Simulation summary

compound & method & r(Sb-C), leaving ligand, reactant geometry [Å] & summed Wiberg-Mayer bond order to the departing ligand & reciprocal of the compliance constant of the bond that breaks [N/m] & Bader charge of the leaving ligand in the reactant [e] & electronic bond dissociation energy without fragment relaxation [kJ mol⁻¹] \\
\hline
gas-phase reaction SbMe2 → SbMe + Me & PBE0-D3(BJ) & 2.160 & 0.97 & 205 & -0.35 & 269 \\
gas-phase reaction SbMe2(nPr) → SbMe2 + nPr & PBE0-D3(BJ) & 2.166 & 0.93 & 201 & -0.34 & 274 \\
gas-phase reaction SbH2(nPr) → SbH2 + nPr & PBE0-D3(BJ) & 2.167 & 0.96 & 197 & -0.30 & 269 \\